substitutional Se on Si site 1 (1 Mo and 4 Si neighbors) in layer 1 of the a-Mo$_{0.33}$Si$_{0.67}$/Si interface (sample 1)
functional: a tunnelling model on HSE06+SOC
log base 10 of the area-specific contact resistance in Ω cm²: -8.51

gallium impurity occupying germanium site 1 in plane 4, surrounded by 4 Ge, at an amorphous Ti$_{0.50}$Ge$_{0.50}$ contact on germanium (sample 2)
functional: PET-MAD (a learned potential, unrelaxed)
segregation energy E$_{seg}$ from the bulk: 0.136 eV

a Σ13(320) grain boundary in Rh with N for its tight atom
functional: r²SCAN
average segregation energy per defect: 0.0607 eV
grain boundary energy: 1.60 J m-2
excess volume: 0.713 angstrom
area-specific resistance: 0.6611 fΩ m²

oxygen on a monolayer of Zn on Ru(0001) at +3% strain
functional: PET-MAD (a learned potential)
O adatom adsorption energy (1/4 ML): -3.37 eV
incremental adsorption energy of O from 1/4 to 1/2 ML coverage: -2.93 eV
differential O adsorption energy from 1/2 to 1 ML: -0.848 eV
perpendicular O–substrate stretch at θ = 1/4 ML: 403 cm⁻¹

a Σ5 twist (100) grain boundary in Cu with S in hole 1
functional: PET-MAD (a learned potential)
average segregation energy per defect: -0.242 eV
grain boundary energy: 0.699 J m-2
excess volume: 0.591 angstrom

phosphorus dopant replacing silicon at film site 4, next to 5 Ti and 3 Si atoms, in sample 14 of an amorphous Ti$_{0.50}$Si$_{0.50}$ contact to silicon
functional: r²SCAN
dopant-induced volume change: -0.194 Å^3
remaining energy difference once the dopant is removed: -0.00012 eV
residual volume change after dopant removal (absolute value): 0.21 Å^3

S-substituted (10$\bar{1}$3) grain boundary of Ru (small-volume site)
functional: r²SCAN
average segregation energy per defect: -0.949 eV
grain boundary energy: 0.111 J m-2
excess volume: 0.640 angstrom
area-specific resistance: 0.5461 fΩ m²

As for Ge in plane 2 (site 3, with 1 Ge and 3 Si as neighbours) at a contact of amorphous Ti0.50(Si,Ge)0.50 on Si0.5Ge0.5, sample 11
functional: r2SCAN (VASP, relaxed)
segregation energy E$_{seg}$ from the bulk: -0.597 eV
ΔSBH for electrons: -0.674 eV
dopant-induced volume change: 0.414 Å^3

interfacial Ge migration in Si(001)/SiO$_{2}$ at ε = -5.0% (model A, O–Si⁴⁺–O path around site 3, θ(Si–O–Si) = 124° and 162°)
functional: PET-MAD (a learned potential)
defect formation energy relative to the atom in c-Si: 4.56 eV
reaction energy of the hop: 0.377 eV

Cl-doped Rh Σ5(210) grain boundary (substitution at the loose site)
functional: PET-MAD (a learned potential)
average segregation energy per defect: -1.61 eV
grain boundary energy: -0.223 J m-2
excess volume: 1.67 angstrom

O$_{2}$ on Re_ML/Ir(111) (ε = -3.7%, θ$_{O}$ = 3/4 ML)
functional: PET-MAD (a learned potential)
O$_{2}$ dissociation energy barrier ΔE‡: 0.00 eV
dissociative adsorption energy of O$_{2}$: -6.76 eV

O$_{2}$ on 3/4 ML O/W(110)
functional: BEEF-vdW (VASP, free layers: 2, layers: 4)
O$_{2}$ dissociation energy barrier ΔE‡: 0.00 eV
dissociative adsorption energy of O$_{2}$: -6.87 eV
Φ before O$_{2}$ adsorption: 6.12 eV

Ga for Si in plane 4 (site 1, with 1 Ge and 3 Si as neighbours) at a contact of amorphous Ti0.33(Si,Ge)0.67 on Si0.5Ge0.5, sample 2
functional: HSE06+SOC
segregation energy E$_{seg}$ from the bulk: 0.0179 eV
ΔSBH for electrons: 0.683 eV

O-covered Co(0001) prepared by dosing 10 L of O$_{2}$ at 300 K
functional: kinetic Monte Carlo on the mean of r2SCAN and BEEF-vdW
remark: a bulk oxide is more stable
oxygen coverage: 0.34 ML

Se for Si in the film (site 13, with 5 Ti and 2 Si as neighbours) at a contact of amorphous Ti0.50Si0.50 on Si, wide sample 5
functional: PET-MAD (a learned potential, unrelaxed)
segregation energy E$_{seg}$ from the bulk: -1.58 eV

Be migration along the O–Ge–O path in amorphous SiO$_{2}$ with Ge substituted for Si⁴⁺ (model E, site 141, Si–O–Si angles 164° and 120°)
functional: HSE06 (VASP, on a learned potential's structure)
defect formation energy relative to the atom in c-Si: -1.03 eV
migration barrier height ΔE$_{m}$: 0.94 eV

(10$\bar{1}$2) Ru GB with O solute in interstitial void 1
functional: r²SCAN
average segregation energy per defect: -2.07 eV
grain boundary energy: -0.933 J m-2
excess volume: 0.511 angstrom
area-specific resistance: 0.7486 fΩ m²

SiH(SiH$_{3}$) insertion into H$_{3}$C-SiH$_{3}$
functional: CCSD(T) (PySCF, jul-cc-pV(D+d)Z)
barrier to insertion: 59.13 kJ mol⁻¹
reaction energy E$_{rxn}$: -210.37 kJ mol⁻¹
attacker singlet/triplet gap: 54.44 kJ mol⁻¹

S_Si defect coordinated to 2 Ge and 2 Si at site 1 in plane 2 of Si$_{0.5}$Ge$_{0.5}$/a-Ti$_{0.50}$(Si,Ge)0.50 junction sample 12
functional: PET-MAD (a learned potential, unrelaxed)
segregation energy E$_{seg}$ from the bulk: -0.724 eV

Σ5(310) Mo GB with S_Mo at the compressed site
functional: PET-MAD (a learned potential)
average segregation energy per defect: -2.56 eV
excess volume: 0.746 angstrom

substitutional C on Si site 3 (2 Zr and 4 Si neighbors) in layer 1 of the a-Zr$_{0.50}$Si$_{0.50}$/Si interface (sample 3)
functional: r2SCAN (VASP, relaxed)
segregation energy E$_{seg}$ from the bulk: 0.0735 eV
ΔSBH for electrons: 0.155 eV
dopant-induced volume change: -18.2 Å^3

a Σ11(332) grain boundary in Cu with C in hole 1, in a 2-fold cell
functional: r2SCAN (our DFT code, on a learned potential's structure, mesh ang: 32)
average segregation energy per defect: -1.03 eV

oxygen on a monolayer of Mo on W(110) at -4.5% strain
functional: PET-MAD (a learned potential)
O adatom adsorption energy (1/4 ML): -4.82 eV
incremental adsorption energy of O from 1/4 to 1/2 ML coverage: -4.58 eV
differential O adsorption energy from 1/2 to 1 ML: -3.96 eV
perpendicular O–substrate stretch at θ = 1/4 ML: 513 cm⁻¹

Cu Σ13(510) GB with co-segregated C (interstitial site 3) and S (tight substitutional site)
functional: PET-MAD (a learned potential)
average segregation energy per defect: -0.734 eV
grain boundary energy: 0.207 J m-2
excess volume: 0.769 angstrom